Calculated properties

- interstitial H in a stack of monoclinic HfO<sub>2</sub>(001) sandwiched between TiN(111) electrodes, 0.9 Å from the electrode's outer plane at interface 1, 6.3×10¹³ per cm²: r2SCAN meta-GGA (remark: one site in one model) Bader charge transfer from defect to electrode, in electrons gained by the electrode -0.52, nearest-neighbour distance of the H atom (H–Ti) 1.95 angstrom, Bader charge of the H atom -0.70 e